compound	symmetry	system	method	remark	result
amorphous In-Ga-Zn oxide (In:Ga:Zn = 1:2:1)	-	In atom (neighbours O at 2.06, 2.11, 2.21, 2.22, 2.26 and 2.42 Å; nearest metal Ga at 3.09 Å; 4.48 Å from the defect) at an O vacancy (charge +1; the missing O was bonded to 1 In and 2 Ga; nearest metals Ga at 1.7 Å, In at 1.8 Å, Ga at 2.8 Å, Zn at 3.3 Å and Ga at 3.4 Å)	LAK on r2SCAN geometries	a learned potential made the glass; this form is never the stable one in HSE06	s-like net spin within the atom's PAW radius 0.001 electrons; spin-up minus spin-down p occupancy of the atom's PAW sphere 0.000 electrons; atomic d spin population ρd within the PAW radius 0.000 electrons
orthorhombic CoLuC2	Amm2	r2SCAN structure, axes a < b < c	LAK + Boltzmann transport with a constant mean free path	the same calculation in r2SCAN missed its lab check; a component's sign depends on the scattering that is assumed; so anisotropic that a polycrystal's value can lie far from the mean	ordinary Hall coefficient R0 at 295 K in a weak field parallel to a (negative for electron-like carriers) 9.12 ×10⁻¹⁰ m³/C; ordinary Hall effect (OHE) coefficient in a weak b-axis magnetic field at 295 K (negative for electrons) 1.14 ×10⁻¹⁰ m³/C; ordinary Hall resistivity per unit field ρH/B at 295 K for weak B along c (negative for electron-like conduction) -5.95 ×10⁻¹⁰ m³/C; directional mean of the ordinary Hall coefficient for ωcτ ≪ 1 at 295 K (RH < 0 for electrons) 1.44 ×10⁻¹⁰ m³/C
amorphous Ga-Zn oxide (Ga:Zn = 1:1)	-	O atom (bonded to 3 Ga and 1 Zn at 1.89 to 2.01 Å), defect-free, quenched sample 2	HSE06 on r2SCAN geometries	such values missed their lab check; a learned potential made the glass	¹⁷O quadrupolar coupling constant C_Q 2.83 MHz
wurtzite Al0.67Sc0.33N doped with 16.7% Ga on the cation sites	-	(0001) film at 0% biaxial strain, one quasi-random Al24Sc16Ga8N48 cell, uniform polarization reversal through the layered hexagonal structure	DFT (LDA)	-	spontaneous polarization Ps (half the switched charge along c) 112.5 μC/cm2
Si–N bond cleavage in the silicon nitride cluster model Si(NHSiH3)2(OH)-NHSiH3 by F⁻ with NH4⁺ in aqueous solution	-	3 further explicit waters, etchant at 1 mol/L, its parts already together, associative path	r2SCAN-D4/SMD//B3LYP-D4	this method missed its lab check; a lower path may exist; ωB97M-V's Si-N barriers are far below those from measured etch rates	Gibbs energy of activation at 25 °C taken as the largest increase from the reactants or any preceding minimum 77.3 kJ mol⁻¹; base-10 logarithm of the per-bond Eyring rate in s⁻¹ at 25 °C and a pre-associated etchant concentration of 1 mol L⁻¹ -0.7
a free-standing (101) film of 3 cation layers cut from tetragonal (P42/nmc) ZrO2	-	indexed on a 3.6 × 3.6 × 5.2 Å cell, with 4 H2O taken up on each face per 45 Å² cell	r2SCAN+rVV10	not checked against measurements	cation layer 1–2 spacing change vs. bulk (layer 1 at surface, avg. of both sides) 1.5 %
sphalerite-type GaN with Ca and Ti occupying 12.5% and 12.5% of the cation sublattice, respectively	-	stress-free, one quasi-random Ga36Ca6Ti6N48 cell	r2SCAN+rVV10	-	mean Bader charge on Ga atoms 1.63 e; mean Bader charge on Ti atoms 2.01 e; mean Bader charge on Ca atoms 1.44 e; mean Bader charge on N atoms -1.65 e
pair of neutral V and Hf atoms in vacuum	-	lowest electronic state found, relative to the separate atoms	scalar-relativistic ωB97M-V	not checked against measurements; lacks spin-orbit coupling, which matters here	pair potential V(r) at r = 1.6 Å 4.050 eV; pair potential V(r) at r = 1.8 Å 0.342 eV; pair potential V(r) at r = 2 Å -0.584 eV